First-principles data

formula	symmetry	system	theory	remark	result
K4Pt2Te3Se	Cm	+1.6% biaxial strain in the (100) plane, other dimensions held	DFT (r2SCAN)	doubtful	mean electron mass 0.42 electron masses
Mo3S4Te2	P-3m1	-	r²SCAN+rVV10	-	density of states within about 0.2 eV of the Fermi level 0.288 states/eV per atom
PbTa2O6	P-31m	-	HSE06+BSE	-	binding energy of the lowest direct exciton 0.385 eV; energy of the lowest bright exciton 4.047 eV; refractive index at 589 nm with excitons 2.292
NdZnAl	P-62m	-	BEEF-vdW	-	net moment 1.27 μB per atom
Mg2AgAlTe4	I-42m	-	hybrid DFT (HSE06)	-	lattice constant a 6.431 Å; lattice constant c 12.47 Å; density 4.467 g/cm³; mean distance to the nearest neighbour 2.693 Å; shortest distance from Te to its first shell of neighbours 2.626 Å; longest distance from Te to its first shell of neighbours 2.831 Å
YIrAl	P-62m	on the lattice of UIrAl	PBEsol+SOC	-	calculated band gap 0.00 eV
Fe5PbAl4	P4/mmm	-	DFT (PBEsol)	-	density 7.595 g/cm³; mean distance to the nearest neighbour 2.523 Å; lattice constant a 2.905 Å; lattice constant c 15.40 Å; mean distance from the Pb site to its 8 nearest neighbours 2.911 Å
Mo3Rh2Ni	P-6m2	-	DFT (r2SCAN)	-	density 10.84 g/cm³; mean distance to the nearest neighbour 2.672 Å; lattice constant a 2.735 Å; lattice constant c 13.06 Å; mean distance from the Rh site to its 12 nearest neighbours 2.730 Å